Q: What does ωB97M-V//ωB97X-D3(BJ) give for the gas-phase bond fission of MoF5 yielding MoF4 + F (remark: not checked against measurements)?
A: The bond dissociation energy at 0 K is 3.95 eV.

Task: estimate the r2SCAN+rVV10//rev-vdW-DF2 result for the reaction TiHCl3* → TiCl3* + H* on Al-terminated γ-TiAl(110) (remark: this method puts whole depositions too far uphill; the energy of spin polarization is rev-vdW-DF2's; the slab's lower magnetic state isn't used).
Answer: reaction energy with each species adsorbed separately 0.01 eV

Q: What does optB88-vdW//rev-vdW-DF2 give for AlH3* + ScCl3* -> AlH3Cl* + ScCl2* on Al/Sc-terminated Al3Sc (111) (remark: the same calculation in rev-vdW-DF2 missed its lab check; the saddle is only one stage's, and another may be higher; DFT didn't follow the whole path; the top lies below the separated reactants or products)?
A: The activation barrier with respect to the separately adsorbed reactants is 0.64 eV.

Task: estimate the harmonic transition-state theory on RPBE//rev-vdW-DF2 result for CH3CHO* → CH3CO* + H* on Ir(111) (remark: the saddle is mainly another motion than the bond's breaking; the reactant is unbound in this method, so this means little).
Answer: log10 of the forward rate coefficient in s⁻¹ at 200 °C 12.6, log10 of the forward rate coefficient in s⁻¹ at 300 °C 12.6 and log10 of the forward rate coefficient in s⁻¹ at 400 °C 12.6

Task: estimate the r2SCAN meta-GGA result for the [1-210] symmetric tilt grain boundary with boundary plane (20-23) in hcp Os.
Answer: minimum Os–Os separation 2.35 Å

Q: What does r2SCAN+rVV10 give for the reaction aniline → NHPh* + H* (by N-H scission, opening one of the surface's Si-O bonds) on a-SiO2 slab with 4.1 surface OH per nm² (lateral cell area: 1.45 nm²) (remark: one patch of a glass that a learned potential made; the slab has a lower form)?
A: The dTS(H–O) of the bond formed in the reaction is 1.60 Å, the dTS(N–Si) of the bond formed in the reaction is 1.85 Å, the dTS(N–H) of the bond cleaved in the reaction is 1.06 Å, the dTS(O–Si) of the bond cleaved in the reaction is 2.39 Å and the lower limit of the transition-state imaginary frequency is 231 cm⁻¹.

Task: estimate the r2SCAN ΔSCF on r2SCAN+rVV10 geometries result for a surface Al atom (bonded to 6 Ni and 4 Al, and to I of the adsorbate; level with the adsorbate-free surface's top heavy atom; one of 2 alike) beside reacted TiI4 (split into I3Ti (on Ni) and I (on Al and Ni)) on bare NiAl(110) (coverage 1.08 per nm²) (remark: its lab check passed, but had no case like this; its calibration, in a metal, may not carry over; other products may be lower).
Answer: Al 2p3/2 core-electron binding energy (CEBE) from EF on a scale anchored to one measured line 72.64 eV

Q: What does r2SCAN+rVV10 give for Fe single atom + V_Se(top) in free-standing 1T-PtSe2 monolayer (as adsorbed, incident from above) (remark: this method missed its lab check)?
A: The height above the mid-plane of the sheet is 1.10 Å.